Computed values

orthorhombic NiGe (space group Pnma), (100) surface, 7.9 Å film / LDA / surface formation energy 2.2 J/m2
Hg3S2Se (space group I-4m2) / SevenNet-0 (machine-learned potential) / mean atomic volume 28 Å^3/atom
B3 AlP / HSE06 / theoretical E_g 2.4 eV [lab value: band gap = 2.45 eV (300 K, indirect)]
zinc-blende BeS (space group F-43m), (110) surface, 10.3 Å film / r2SCAN / nearest-neighbor distance averaged over all atoms 2.063 angstrom / slab thickness d between the centres of the outermost atoms 8.793 angstrom / minimum atomic pair distance r_min 2.019 angstrom